Computed values

Within r2SCAN meta-GGA, La7Nb3O30W4 [P-1] is found to have an energy above hull of 2 meV/atom, a cohesive energy of 6.92 eV/atom, a density of 7.05 g/cm³ and a formation energy with spin-orbit coupling of -3.188 eV/atom.
Ag2I8InPa [P-1] was studied in r2SCAN+rVV10, where its energy above hull equals 55 meV/atom, its cohesive energy equals 2.96 eV/atom, its density equals 5.44 g/cm³ and its formation energy with spin-orbit coupling equals -0.664 eV/atom.
NaBeInF4 [P21/m] was studied in r2SCAN+rVV10, where its energy above hull equals 45 meV/atom, its cohesive energy equals 4.50 eV/atom and its density equals 3.71 g/cm³.
ClLaO4S [P2_1/c] was studied in r2SCAN meta-GGA, where its energy above hull equals 0.0 meV/atom, its cohesive energy equals 5.24 eV/atom and its density equals 4.09 g/cm³.